Simulation summary

* Cd<sub>4</sub>TeSe<sub>3</sub> [No. 25]: r2SCAN+rVV10 and r2SCAN centre wavenumber of the strongest Raman band 105 cm^-1, integrated intensity of the strongest Raman line as a percentage of the total 27, Raman scattering efficiency of the most intense mode 180 ×10⁻⁹ per cm per sr, Raman scattering efficiency dS/dΩ summed over all modes 650 ×10⁻⁹ per cm per sr, orientationally averaged clamped-ion permittivity 6.85
* Ta3Ni2Si [Fd-3m]: DFT-r2SCAN electron–phonon coupling constant λ 0.57, share of the total EPC constant due to the three lowest-frequency phonon branches 19 %, superconducting critical temperature T<sub>c</sub> 1.6 K, anisotropic superconducting transition temperature 1.6 K, Tc (McMillan) 1.8 K, Allen–Dynes T<sub>c</sub> 1.9 K